Computed values

| Formula | Symmetry | System | Theory | Remark | Result | measured |
|---|---|---|---|---|---|---|
| Eu6FNSn2 | Fm-3m, cubic | - | r2SCAN | - | ΔHf -1.40 eV/atom | - |
| PdBe3B | R3m | - | r2SCAN | - | ΔHf -0.04 eV/atom | - |
| AsHfMo | Pnma, orthorhombic | - | r2SCAN | - | bulk modulus 191 GPa | - |
| Co2O(SO4) | I41/amd | - | r2SCAN+U | - | mean atomic volume 11.3 Å³/atom | - |
| Cs4Rb3Ni2F11 | I4mm | - | r2SCAN+U | - | max. atomic moment 1.73 μ_B; magnetic energy difference ΔE = E_other − EFM (lowest-energy other order) -40 meV per magnetic atom | - |
| Be2Cu3Li | C2221, orthorhombic | ISPIN = 1 | r2SCAN | - | ΔHf -0.02 eV/atom | - |
| CoLiS2 | P-3m1, trigonal | - | r2SCAN | - | magnetic moment 0.00 μB per atom | - |
| MgHgO2 | R-3m | - | G0W0 with spin-orbit coupling | - | theoretical band gap 3.44 eV | - |
| Fe3KO7Ti | P312, trigonal | - | r2SCAN+U | - | theoretical band gap 2.85 eV | - |
| Ba4MnO5 | P-1 | - | r2SCAN+U | - | theoretical band gap 2.15 eV | - |
| magnesium hexafluorozirconate | Imm2, orthorhombic | - | r2SCAN | - | crystallographic density Dx 2.74 g/cm³; E_hull (compound itself excluded from the hull) 42 meV/atom; cohesion energy 5.51 eV/atom | - |
| BaCo2P4 | I4/mmm | no spin | r2SCAN | - | crystallographic density Dx 5.25 g/cm³; cohesion energy 4.25 eV/atom; density of states at the Fermi energy 0.61 per eV per atom | - |
| Cd5I8Br2 | C2 | - | PBE | - | magnetic moment 0.00 μB per atom | - |
| AgInSn2S6 | C2/m | - | HSE06 | - | magnetic moment 0.00 μB per atom | - |
| Cl4O4TaTc | Amm2, orthorhombic | compare: elements | BEEF-vdW | relaxed again to a volume 10% larger than its try's | DFT formation energy E_form (BEEF-vdW) -1.500 eV/atom; Bayesian error estimate for the energy of formation (BEEF-vdW) 0.204 eV/atom | - |
| AgCl3Ni | R-3c, rhombohedral | - | r2SCAN+rVV10 | - | theoretical band gap 1.81 eV | - |
| cesium silver antimony chloride double perovskite | - | - | HSE06 | - | theoretical minimum direct band gap 3.26 eV | - |
| As3Gd2KLi2 | P-6m2, hexagonal | - | r2SCAN | - | magnetic moment 1.75 μB per atom | - |
| B2Li | P6/mmm, hexagonal | - | r2SCAN | - | G-modulus 73 GPa; Young's modulus of elasticity 178 GPa | - |
| Cs4FeO4 | I-4, tetragonal | - | PBE | - | mean atomic volume 26.6 Å³/atom | - |
| copper selenophosphate | Pmn21, orthorhombic | - | r2SCAN | - | ΔHf -0.21 eV/atom | - |
| As2CoFeHf2 | P-4m2, tetragonal | - | PBE | - | mean atomic volume 16.6 Å³/atom | - |
| GdW2O7(OH) | Pc | - | r2SCAN+U | - | ΔHf -2.46 eV/atom | - |
| ScSiV | Pnma, orthorhombic | - | PBE | - | magnetic moment 0.00 μB per atom | - |
| Ag2PdBr4 | C2/m | - | HSE06 | - | theoretical minimum direct band gap 1.79 eV | - |
| BaZnS2 | Pnma | - | r2SCAN+rVV10 | - | crystallographic density Dx 4.53 g/cm³; cohesion energy 4.22 eV/atom | - |
| NaPRb2 | P63/mmc, hexagonal | - | r2SCAN+rVV10 | - | magnetic moment 0.00 μB per atom | - |
| BaPa2O6 | Pnma | - | r2SCANh | - | theoretical minimum direct band gap 4.39 eV; crystallographic density Dx 7.44 g/cm³; E_hull (compound itself excluded from the hull) 37 meV/atom | - |
| Co2LiO4 | P2/m, monoclinic | - | r2SCAN+U | - | max. atomic moment 1.02 μ_B; spontaneous magnetization 0.00 T; magnetic energy difference ΔE = E_other − EFM (lowest-energy other order) -19 meV per magnetic atom | - |
| Th2Ga | I4/mcm | - | r2SCAN | - | crystallographic density Dx 10.65 g/cm³; E_hull (compound itself excluded from the hull) -9 meV/atom; cohesion energy 5.32 eV/atom; density of states at the Fermi energy 0.88 per eV per atom | - |
| I2STl4 | C2/m, monoclinic | - | rev-vdW-DF2 | - | mean atomic volume 35.9 Å³/atom | - |
| AlCNb2 MAX phase | - | - | r2SCAN | - | bulk modulus 185 GPa | bulk modulus 209 GPa (MAX phase) |